{"compound": "SrAu3Ga2", "space_group": "P6/mmm", "method": "r2SCAN", "D(E) averaged from about 0.2 eV below to about 0.2 eV above EF [states/eV per atom]": 0.424, "VRH shear modulus G [GPa]": 28.64, "isotropic Young's modulus in the Voigt–Reuss–Hill (VRH) scheme [GPa]": 77.32, "c11 [GPa]": 108.5, "c12 [GPa]": 58.34, "c13 [GPa]": 75.93}
{"compound": "ordered In0.5Ga0.5Sb", "space_group": "Cmmm", "method": "PBEsol", "D(E) averaged from about 0.2 eV below to about 0.2 eV above EF [states/eV per atom]": 0.514}
{"compound": "PdZrF6", "space_group": "R-3", "system": "pressure: 1.5 GPa", "method": "PBEsol+SOC", "D(E) averaged from about 0.2 eV below to about 0.2 eV above EF [states/eV per atom]": 1.066}
{"compound": "Ag3Sn", "space_group": "P6_3/mmc", "system": "biaxial ε∥ = -0.8%, (10-10) plane", "method": "r2SCAN", "remark": "doubtful", "D(E) averaged from about 0.2 eV below to about 0.2 eV above EF [states/eV per atom]": 0.262}
{"compound": "KRuO3", "space_group": "P2_1/m", "method": "TASK", "D(E) averaged from about 0.2 eV below to about 0.2 eV above EF [states/eV per atom]": 0.361, "spin polarization P close to the Fermi level [%]": 99.92, "maximum spin magnetic moment on a single atom [μB]": 0.631}
{"compound": "Nb5Mo", "space_group": "P4/mmm", "method": "LDA", "D(E) averaged from about 0.2 eV below to about 0.2 eV above EF [states/eV per atom]": 1.205}
{"compound": "YLi2Ga2", "space_group": "I4/mmm", "method": "MS-PBEl", "D(E) averaged from about 0.2 eV below to about 0.2 eV above EF [states/eV per atom]": 0.454}
{"compound": "BaAuP", "space_group": "P-6m2", "system": "+1.5% strain applied along the [0001] axis", "method": "HSE06", "D(E) averaged from about 0.2 eV below to about 0.2 eV above EF [states/eV per atom]": 0.063}
{"compound": "ZrVS3Se", "space_group": "Pm", "method": "r2SCAN", "D(E) averaged from about 0.2 eV below to about 0.2 eV above EF [states/eV per atom]": 0.322, "spin polarization P close to the Fermi level [%]": 80.98, "maximum spin magnetic moment on a single atom [μB]": 1.248}
{"compound": "ZrTaSe2Te2", "space_group": "P-3m1", "system": "pressure: 0.5 GPa", "method": "LDA", "D(E) averaged from about 0.2 eV below to about 0.2 eV above EF [states/eV per atom]": 0.486}
{"compound": "TaNbPtS6", "space_group": "Cm", "method": "TASK", "D(E) averaged from about 0.2 eV below to about 0.2 eV above EF [states/eV per atom]": 0.412}
{"compound": "Sn2SiC", "space_group": "R3m", "method": "PBEsol", "remark": "doubtful", "D(E) averaged from about 0.2 eV below to about 0.2 eV above EF [states/eV per atom]": 0.342}
{"compound": "In4AlN4Sb", "space_group": "R3m", "system": "(0001)-plane biaxial strain: +2%, cell clamped out of plane", "method": "r2SCAN", "D(E) averaged from about 0.2 eV below to about 0.2 eV above EF [states/eV per atom]": 0.144, "strain energy Es [meV/atom]": 9.524, "average in-plane normal stress (+ tensile, − compressive) [GPa]": 4.330}
{"compound": "TaTiSe4", "space_group": "P-3m1", "method": "v2-sregTM", "D(E) averaged from about 0.2 eV below to about 0.2 eV above EF [states/eV per atom]": 0.449}
{"compound": "Co2PtNi", "space_group": "P4/mmm", "method": "LDA", "D(E) averaged from about 0.2 eV below to about 0.2 eV above EF [states/eV per atom]": 1.124, "⟨vF⟩ [10⁵ m/s]": 3.163, "spin polarization P close to the Fermi level [%]": -59.07, "maximum spin magnetic moment on a single atom [μB]": 1.718}
{"compound": "VGe2 (vanadium digermanide)", "space_group": "P6_222", "system": "biaxial ε∥ = -1%, (0001) plane", "method": "LDA", "remark": "doubtful: the average over energy may be far from the value at the Fermi level itself, and can even change the other way", "D(E) averaged from about 0.2 eV below to about 0.2 eV above EF [states/eV per atom]": 0.632}
{"compound": "HfZrNbSb", "space_group": "I4/mmm", "method": "WC", "D(E) averaged from about 0.2 eV below to about 0.2 eV above EF [states/eV per atom]": 0.642}
{"compound": "Ag7Ga3", "space_group": "C2/m", "method": "HSE06", "D(E) averaged from about 0.2 eV below to about 0.2 eV above EF [states/eV per atom]": 0.247}
{"compound": "LaZn3Al", "space_group": "I4mm", "system": "+0.8% uniaxial strain along [110]", "method": "r2SCAN", "D(E) averaged from about 0.2 eV below to about 0.2 eV above EF [states/eV per atom]": 0.398, "strain energy Es [meV/atom]": 0.373, "uniaxial stress (+ tensile, − compressive) [GPa]": 0.783}
{"compound": "AsSbSTe2", "space_group": "Cm", "method": "PBEsol", "D(E) averaged from about 0.2 eV below to about 0.2 eV above EF [states/eV per atom]": 0.106}
{"compound": "Co2Pt", "space_group": "Cmcm", "system": "-1.2% strain applied along the [100] axis", "method": "PBEsol", "D(E) averaged from about 0.2 eV below to about 0.2 eV above EF [states/eV per atom]": 0.773, "spin polarization P close to the Fermi level [%]": -61.52, "maximum spin magnetic moment on a single atom [μB]": 1.745, "magneto-crystalline anisotropy energy per atom (positive values indicate an easy axis) [meV/atom]": 0.510, "E_MCA/V (easy axis positive) [MJ/m³]": 6.788, "orbital magnetic moment μL of the most magnetic species [μB]": 0.052}
{"compound": "AgCu2I4", "space_group": "P-42m", "system": "pressure: 1 GPa", "method": "GFN1-xTB (tight binding)", "D(E) averaged from about 0.2 eV below to about 0.2 eV above EF [states/eV per atom]": 1.062}
{"compound": "VSn", "space_group": "I4/mmm", "method": "r2SCAN", "D(E) averaged from about 0.2 eV below to about 0.2 eV above EF [states/eV per atom]": 0.764, "⟨vF⟩ [10⁵ m/s]": 3.100}
{"compound": "SrMgAg2Au3", "space_group": "C2", "method": "PBEsol", "D(E) averaged from about 0.2 eV below to about 0.2 eV above EF [states/eV per atom]": 0.342, "VRH shear modulus G [GPa]": 28.52, "isotropic Young's modulus in the Voigt–Reuss–Hill (VRH) scheme [GPa]": 77.27, "νH": 0.354, "polycrystalline longitudinal elastic wave velocity vl [km/s]": 3.384, "polycrystalline transverse sound velocity [km/s]": 1.607}
{"compound": "MgLaNi2Sb2", "space_group": "P-3m1", "system": "using the MgLaNi2As2 cell parameters", "method": "LDA", "D(E) averaged from about 0.2 eV below to about 0.2 eV above EF [states/eV per atom]": 0.483}
{"compound": "ZrSi3C2Ge2", "space_group": "P-4m2", "method": "GFN1-xTB (tight binding)", "remark": "doubtful: it relaxed to a cell whose proportions differ from the given one's by over 8%", "D(E) averaged from about 0.2 eV below to about 0.2 eV above EF [states/eV per atom]": 0.601}
{"compound": "Ni4Ga3Ge", "space_group": "R3", "method": "optPBE-vdW", "D(E) averaged from about 0.2 eV below to about 0.2 eV above EF [states/eV per atom]": 0.243}
{"compound": "Mn5Te4", "space_group": "I4/m", "system": "FM spin arrangement", "method": "r2SCAN", "D(E) averaged from about 0.2 eV below to about 0.2 eV above EF [states/eV per atom]": 0.392, "spin polarization P close to the Fermi level [%]": -53.78, "maximum spin magnetic moment on a single atom [μB]": 4.275}
{"compound": "LaOs2Cd2C", "space_group": "P4/mmm", "method": "r2SCAN", "D(E) averaged from about 0.2 eV below to about 0.2 eV above EF [states/eV per atom]": 0.627}
{"compound": "Ti5Ir3", "space_group": "Im-3m", "method": "WC", "D(E) averaged from about 0.2 eV below to about 0.2 eV above EF [states/eV per atom]": 0.940}
{"compound": "TiHgS2", "space_group": "R-3m", "method": "PBEsol", "D(E) averaged from about 0.2 eV below to about 0.2 eV above EF [states/eV per atom]": 0.247, "⟨vF⟩ [10⁵ m/s]": 3.341}
{"compound": "Rh5Al3", "space_group": "Cmmm", "system": "(010)-plane biaxial strain: +2%, cell clamped out of plane", "method": "HSE12", "D(E) averaged from about 0.2 eV below to about 0.2 eV above EF [states/eV per atom]": 0.297, "strain energy Es [meV/atom]": 16.89, "average in-plane normal stress (+ tensile, − compressive) [GPa]": 9.597}